Computed values

- bare CoSi2(111), ending in a Si-Co-Si trilayer, Cl atom (bonded to Si and Co of the surface) of reacted WOCl4 (split into Cl2OW (on Co and Si), Cl (on Si) and Cl (on Co and Si)), coverage 0.91 per nm²: r2SCAN on r2SCAN+rVV10 geometries (remark: other products may be lower) initial-state Bader charge of Cl (no core hole) -0.64 e, atoms-in-molecules (AIM) charge on Cl with the core vacancy present and its charge counted -0.07 e, increase in the adsorbate's Bader electron population with the core hole (an overestimate of the charge transfer) 0.49
- amorphous InGaZnO4 with 6.9 OH per nm², Cl atom (in Cl2HOTi; bonded to Ti; one of 2 alike) of the adsorbed product of the step O-TiCl3* + H2O → O-TiCl2(OH)* + HCl (earlier: TiCl4 binds at O-H and loses Cl as HCl), coverage 0.86 per nm²: r2SCAN on r2SCAN+rVV10 geometries (remark: one small patch, and a learned potential made the glass; the surface is metastable, as it has a lower form; the product may have lower forms) initial-state Bader charge of Cl (no core hole) -0.60 e, atoms-in-molecules (AIM) charge on Cl with the core vacancy present and its charge counted 0.09 e, increase in the adsorbate's Bader electron population with the core hole (an overestimate of the charge transfer) 0.26, spread of initial-state Cl 2p3/2 binding-energy shifts over like sites (maximum minus minimum) 0.33 eV
- molybdenum disilicide (MoSi2) [I4/mmm, no. 139], one Cl atom captured by the Si monovacancy, Cl next to 5 Mo and 9 Si: DFT-r2SCAN Bader charge on Cl -0.68 e, Bader atomic volume of chlorine 14.5 Å^3
- orthorhombic Hf0.5Zr0.5O2 capacitor with TiN(111) electrodes and an excess of 5.6 oxygen atoms per nm², added Cl atom (bonded to 3 Ti at 2.45 to 2.50 Å and 2 Hf at 2.57 to 2.62 Å; 1.5 Å into the orthorhombic Hf0.5Zr0.5O2 from the electrode's outer plane that the polarization points towards) at interstitial Cl (1.5 Å into the orthorhombic Hf0.5Zr0.5O2 from the electrode's outer plane that the polarization points towards) in a stack: DFT-r2SCAN (remark: one small model of the interface; the oxide has a head-to-head domain wall; includes a wider rearrangement of the stack; atoms move off their sites) ground-state atoms-in-molecules (AIM) charge on Cl -0.82 e, electron gain Δn at the core-hole site (bands within ~1 eV of E_F) 0.05